First-principles data

[one-shot HSE06 on r²SCAN+rVV10 orbitals and geometries] a free-standing (011) film of 5 cation layers cut from polar orthorhombic (Pmn21) HfO2, indexed on a 3.4 × 5.1 × 3.8 Å cell, at +1.5% biaxial strain, bare (remark: not checked against measurements; the k-mesh can miss a band edge): electron affinity E_vac − EC (bulk EC, surface with positive bound polarization charge) = 2.63 eV, electron affinity of the P− face measured from the bulk EC = 2.63 eV